Simulation summary

DFT-PBEsol predicts that tetragonal AgAlNiTi3 (I4/mmm, #139) has a bulk modulus of 124 GPa.
DFT (LDA) gives a neutral native calcium interstitial (Ca_i) in tetragonal AlCa2Rh3Si4 (P-4m2, #115) (30 atoms per supercell) a density of states within about 0.4 eV of the Fermi level of 0.442 states/eV per atom.
DFT (LDA) gives trigonal Ni5Pd(10-10) surface (P-3m1, #164) (4.4 Å thick film) a density of states within about 0.2 eV of the Fermi level of 2.049 states/eV per atom, a spin polarisation near the Fermi level of -80.08 % and a largest spin moment on one atom of 0.832 μB.
DFT-PBEsol predicts that a neutral vacancy on the lanthanum sublattice (V_La) in tetragonal IrLaPRhSn (P4/nmm, #129) (30-atom cell, chemical potentials of the pure elements) has a formation energy of 4.69 eV.
DFT-PBEsol gives the (110) surface of ScNi2Ga (Fm-3m) (10.5 Å film) a density of states within about 0.2 eV of the Fermi level of 0.680 states/eV per atom.
DFT-PBEsol gives a neutral Ge vacancy (site 13 of 13) in SnGe13 (R3m) (42-atom cell) (remark: doubtful: it relaxed to a cell whose proportions differ from the given one's by over 8%) a net spin moment of the cell of 0.299 μB and a largest spin moment on one atom of 0.024 μB.
BEEF-vdW predicts that I substituting for Te (site 2 of 4) in NbMo3Se4Te4 (P3m1) (25% I) (remark: doubtful: the average over energy may be far from the value at the Fermi level itself, and can even change the other way) has a density of states within about 0.4 eV of the Fermi level of 0.231 states/eV per atom.
DFT-r2SCAN predicts that rhombohedral ordered In0.2Ga0.8P0.2Sb0.8(11-20) surface (R3m, #160) (6.4 Å thick film) has an electron affinity of 4.56 eV.
MS-PBEl gives the neutral helium interstitial (He_i) in trigonal AlAuHf (P31m, #157) (27 atoms per supercell) a density of states within about 0.4 eV of the Fermi level of 0.408 states/eV per atom.
PET-OMat-S (machine-learned potential) gives palladium at the platinum position (Pd_Pt) (next to 12 Cu) in orthorhombic AgCu8Pt3 (Pmmm, #47) (1 out of 12) a substitution energy of 0.13 eV.
DFT-r2SCAN gives aluminum at the platinum position (Al_Pt) (11-fold site) in trigonal Pt2Si (P31m, #157) (1 out of 18) a density of states within about 0.4 eV of the Fermi level of 0.190 states/eV per atom.
DFT-PBEsol predicts that orthorhombic Ag2Se3Sn(0 1 0) surface (Imm2, #44) (6.3 Å thick film) has an electron affinity of 5.04 eV.
DFT-HSE06 gives the (10-10) surface of Fe5Si (P-3m1) (6.8 Å film) (remark: doubtful: it includes the strain energy of another functional's geometry) a surface energy of 2.20 J/m².
r²SCAN+D3(BJ)-ATM gives hafnium at the yttrium position (Hf_Y) (next to 12 Y) in hexagonal CaY3 (P-6m2, #187) (1 out of 27) a density of states within about 0.4 eV of the Fermi level of 1.543 states/eV per atom.
DFT-PBEsol predicts that the (110) surface of BaCa3Se4 (P4/mmm) (12.2 Å film) has a surface energy of 0.31 J/m².
DFT-r2SCAN predicts that orthorhombic Ge3Si5Sn4 (Pmm2, #25) has a lattice constant a of 4.116 Å, a lattice constant b of 4.151 Å and a lattice constant c of 17.72 Å.